[r2SCAN+rVV10] capacitor at V = 0 (film: wurtzite Al0.67Sc0.33N (0001), both electrodes: CoSi2 (111) with Si termination), 8 cation planes thick, ordered alloy with zigzag chains of the rarer cation, fluorite-type CoSi2 strained to fit the film, abrupt single-domain model, polarized from bottom to top, with one N vacancy in the outermost layer at the bottom interface, one per 83 Å², neutral cell (remark: not checked against measurements; an electrode reconstructed): minimum vacancy–silicon separation after structural relaxation = 2.66 Å, minimum vacancy–scandium separation after structural relaxation = 1.68 Å, minimum vacancy–nitrogen separation after structural relaxation = 2.37 Å, minimum vacancy–cobalt separation after structural relaxation = 2.44 Å, minimum vacancy–aluminum separation after structural relaxation = 1.71 Å